First-principles data

strontium orthovanadate in C2, under biaxial strain of +1.6% in the (001) plane
functional: SOGGA11
remark: doubtful
CBM effective mass: 2.59 m0

AgNi₃SbSn₂ in Cm, 12 GPa
functional: PBEsol
theoretical VBM–CBM gap: 0.0 eV

GaCu2Ag in P4/mmm
functional: PBEsol
mean density of states in a window of roughly ±0.2 eV centred on E_F: 0.293 states/eV per atom
average Fermi velocity: 10.38 10⁵ m/s
polycrystalline shear modulus in the Voigt-Reuss-Hill approximation: 27.51 GPa
isotropic Young's modulus in the Voigt–Reuss–Hill (VRH) scheme: 77.26 GPa
elastic tensor component C11: 194.1 GPa
elastic tensor component C12: 73.41 GPa

Co₂CuNi in P2₁/m
functional: HSE06
magnetic moment: 1.2 μ_B/atom